Calculated properties

TeO$_{3}$ (P4$_{2}$/mnm, No. 136) by HSE06 with spin-orbit coupling where it matters, at 300 K => n-type DOS effective mass m$_{d}$* at the HSE06 level 0.36 m₀
CdIn3GeN5 (P21) by HSE06 with spin-orbit coupling where it matters, at 300 K => n-type DOS effective mass m$_{d}$* at the HSE06 level 0.11 m₀
CdIn2GeN4 (I-42m) by HSE06 with spin-orbit coupling where it matters, at 300 K => n-type DOS effective mass m$_{d}$* at the HSE06 level 0.11 m₀
TlGa$_{3}$O$_{6}$ (Pna2$_{1}$, No. 33), carriers: electrons by HSE06 with spin-orbit coupling where it matters, at 300 K => n-type DOS effective mass m$_{d}$* at the HSE06 level 0.24 m₀
Cd$_{4}$OS$_{3}$ (I$\bar{4}$2m, No. 121) by HSE06 with spin-orbit coupling where it matters, at 300 K => n-type DOS effective mass m$_{d}$* at the HSE06 level 0.16 m₀
Mg2Zn2InNS4 (Pca21) by HSE06 with spin-orbit coupling where it matters, at 300 K => n-type DOS effective mass m$_{d}$* at the HSE06 level 0.40 m₀